Computed values

CeIn7(BO3)8 (#148) was studied in r2SCAN meta-GGA (remark: the magnetic order is undecided), where its magnetic moment equals 0.0 μB per atom.

ZnBeAlPN4 (#33) was studied in r2SCAN meta-GGA, where its ΔE_f equals -1.1 eV atom⁻¹.

Within r2SCAN meta-GGA, the NdCo2Si2 (001) surface (#139) (another cut, no spin) is found to have an E_vac − E_F of 1.9 eV.

CuHgZnAlTe4 (#82) was studied in HSE06 with spin-orbit coupling, where its E_g,dir − E_g (HSE06+SOC) equals 0.00 eV and its HSE06 band gap reduction due to spin-orbit coupling equals 0.25 eV.